[r2SCAN+rVV10] AlIrSe3 (R-3): formation energy per atom = -0.58 eV per atom
[r2SCAN+U] Ni9O14 (R3): formation energy per atom = -0.90 eV per atom
[r2SCAN] FeB4 (iron tetraboride) (P42/nmc): formation energy per atom = 0.06 eV per atom
[r2SCAN] Hf4ZrAl3C7 (P63/mmc): formation energy per atom = -0.80 eV per atom
[r2SCAN+rVV10] ordered Sn0.5Ge0.5Te (Pm): formation energy per atom = -0.14 eV per atom
[r2SCAN+U] CaVO2 (R-3m): formation energy per atom = -2.71 eV per atom
[r2SCAN] KFe6GeTe2Se6 (Imm2): formation energy per atom = -0.39 eV per atom
[r2SCAN] LiNi12O13 (R-3m): formation energy per atom = -1.21 eV per atom
[r2SCAN+rVV10] BaAu2Ga2 (I4/mmm): formation energy per atom = -0.60 eV per atom
[r2SCAN] Cu9Al3Ge (P-42m): formation energy per atom = -0.15 eV per atom
[r2SCAN+rVV10] CsDySb2Te5 (Pnma): formation energy per atom = -0.77 eV per atom
[r2SCAN] ZnGa4ON4 (P3m1): formation energy per atom = -0.83 eV per atom
[PBEsol] Sn2AsS (R-3m): formation energy per atom = -0.22 eV per atom
[r2SCAN+rVV10] ZnInSbTe (R3m): formation energy per atom = -0.32 eV per atom
[r2SCAN] Ni2RhIr2 (Immm): formation energy per atom = 0.02 eV per atom
[r2SCAN] CoGaSn (F-43m): formation energy per atom = 0.00 eV per atom
[r2SCAN+rVV10] ZnBe3Te4 (I-42m): formation energy per atom = -0.47 eV per atom
[r2SCAN+rVV10] AgBSe2 (I-42d): formation energy per atom = -0.13 eV per atom
[r2SCAN] Sr2Ca2Dy2NiAl2O11 (C2/m): formation energy per atom = -3.08 eV per atom
[r2SCAN] Fe3Ag2Au3 (P4/mmm): formation energy per atom = -0.01 eV per atom
[r2SCANh] Ca2RhVO6 (P21/c): formation energy per atom = -2.53 eV per atom
[r2SCAN] KBaPb2Hf2TiTaS12 (Pm): formation energy per atom = -1.48 eV per atom
[r2SCAN+rVV10] Cs5SnBiP2 (P21/c): formation energy per atom = -0.52 eV per atom
[r2SCAN] YNi4P2 (P42/mnm): formation energy per atom = -0.86 eV per atom